Simulation summary

[DFT-PBEsol] PtHgIn in P3m1, Cd replacing In (site 3 of 3), 1 in 12: substitutional energy = 0.4 eV
[PET-MAD-S 1.6 (machine-learned potential)] TaVN2 in P-6m2: polycrystalline shear modulus in the Voigt-Reuss-Hill approximation = 243.4 GPa, VRH-averaged elastic modulus E = 568.9 GPa, elastic tensor component C11 = 584.3 GPa, elastic tensor component C12 = 131.6 GPa, elastic tensor component C13 = 96.11 GPa, elastic tensor component C33 = 771.1 GPa
[MEAM (force field)] CoNi in R-3m, (10-10) surface, 4.9 Å film: surface energy γ = 2.0 J/m^2
[DFT-PBEsol] ordered CdS0.5Se0.5 in Pmn21: bulk elastic modulus = 57 GPa
[r2SCAN+rVV10] VPBr in P63mc, two-dimensional (2D) nanosheet, 2 layers: density of electronic states g(E) within roughly 0.2 eV on either side of the Fermi level = 0.525 states/eV per atom, spin polarization near EF = -37.91 %, max. atomic spin moment ms = 0.719 μB
[RPBE] TiNbRu2 in P4/mmm, (110) surface, 8.6 Å film: work function φ = 4.0 eV
[DFT-PBEsol] CdZn3O4 in Pm: volume = 13 Å³/atom
[DFT-HSE06] Mg2Si, (110) surface slab, about 11 Å thick: ionization energy = 4.2 eV
[DFT-PBEsol] Ba2SnPbO6 in Fm-3m: ΔEf = -2.0 eV/atom
[DFT-PBE] ordered Sc0.6In0.4N in Immm: ΔEf = -1.0 eV/atom
[TPSS] ordered Hf0.5Zr0.5GeS in P4mm, neutral vacant Zr site, 24-atom cell, from the pure elements (remark: doubtful: it includes the strain energy of another functional's geometry): defect formation enthalpy ΔHf = 3.8 eV
[vdW-DF-cx] Pd4S in P-421c, (100) surface, 7.8 Å film (remark: doubtful: it includes the strain energy of another functional's geometry): surface energy γ = 1.8 J/m^2
[DFT-PBEsol] MgCd4HgSe4S2 in Cm: calculated energy gap = 0.6 eV
[DFT (LDA)] TaWS2Se2 in P3m1, under -2.4% of biaxial strain in the (0001) plane: density of electronic states g(E) within roughly 0.4 eV on either side of the Fermi level = 0.374 states/eV per atom
[DFT (LDA)] PbSnSSe(11-20) in R3m, 6.4 Å film: E_vac − E_CBM = 4.1 eV
[DFT-PBE] HfNbC2(11-20) in R-3m, 6.4 Å film: density of electronic states g(E) within roughly 0.2 eV on either side of the Fermi level = 0.437 states/eV per atom
[revPBE] NiSi, (100) surface slab, about 10 Å thick: work function φ = 4.7 eV
[DFT-r2SCAN] Ti2HfCN2 in I4/mmm, (110) surface, 6.6 Å film: density of electronic states g(E) within roughly 0.2 eV on either side of the Fermi level = 0.269 states/eV per atom
[DFT-PBEsol] half-Heusler YPtBi(1 1 0), 9.5 Å film (remark: doubtful: the k-points may have missed a band edge, or a crossing of bands): E_vac − E_CBM = 3.6 eV
[DFT (LDA)] NbMoS2Se2 in Pm, two-dimensional (2D) nanosheet, 1 layer: density of electronic states g(E) within roughly 0.2 eV on either side of the Fermi level = 0.464 states/eV per atom
[MS2] W2MoN3 in P-6m2, neutral C at an interstitial site, 24-atom cell: density of electronic states g(E) within roughly 0.4 eV on either side of the Fermi level = 0.365 states/eV per atom
[PBE+D3(BJ)] BiSbSeTe2 in P2/m, sheet, 1 layer: effective mass of electrons = 0.10 m0
[DFT-PBE] B2 ScAl in Pm-3m: density of electronic states g(E) within roughly 0.4 eV on either side of the Fermi level = 0.482 states/eV per atom
[DFT-PBEsol] ordered Mg0.5Zn0.5Se in P3m1, Br replacing Se (next to 1 Mg and 3 Zn), under -0.8% of biaxial strain in the (0001) plane, 1 in 18 (remark: doubtful): net spin magnetization integrated over the cell = 0.216 μB, max. atomic spin moment ms = 0.011 μB
[DFT-PBEsol] VReSi4, (100) surface slab, about 8 Å thick ({001} on the underlying tetragonal axes), with Ga for the outermost Si: calculated energy gap = 0.0 eV
[DFT (LDA)] GaAl in C2/m, (100) surface, 18.9 Å film: work function φ = 4.3 eV
[DFT-HSE06] W4Se5S3 in Cm, Bi substituting for Se (site 3 of 5), 1 in 10: calculated maximum gap around the Fermi energy = 0.969 eV, calculated energy gap between occupied and unoccupied states = 0.000 eV
[DFT-r2SCAN] ordered Mg2Hf0.5Zr0.5O4 in C2/m, neutral Hf on the Mg site (6-fold site), 28-atom cell: average outward displacement of the defect's nearest neighbors = 0.006 angstrom, greatest distance moved by any host atom = 0.167 angstrom
[DFT-PBE] TaW2Si6 in Fmmm: cell parameter a = 4.599 angstrom, cell parameter along the b axis = 7.976 angstrom, c-axis length = 13.79 angstrom, crystal density = 9.414 g/cm3, mean nearest-neighbour distance = 2.639 angstrom, shortest interatomic distance = 2.632 angstrom
[DFT-PBE] InP3 in R-3m, neutral P interstitial, 32-atom cell: greatest distance moved by any host atom = 0.845 angstrom
[DFT (LDA)] ordered Ga0.75Al0.25As0.75Sb0.25 in Pm, neutral Sb interstitial, 32-atom cell, from the pure elements (remark: doubtful: it includes the strain energy of another functional's geometry): defect formation enthalpy ΔHf = 2.8 eV
[BLYP] D022 TiAl3(1 0 0), 11.5 Å film: density of electronic states g(E) within roughly 0.2 eV on either side of the Fermi level = 0.658 states/eV per atom